Calculated properties

[the study of a defect (r²SCAN+rVV10, against HSE06's band edges, with one trapped carrier's self-interaction removed)] Sr3Hg9TeS11 (space group P1), Hg vacancy: defect's formation energy in mid-gap, under the growth that favours it = 1.00 eV
[the study of a defect (r²SCAN+rVV10, against HSE06's band edges)] CdSe2 (space group P-42_1m), interstitial H atom: defect's formation energy in mid-gap, under the growth that favours it = 1.39 eV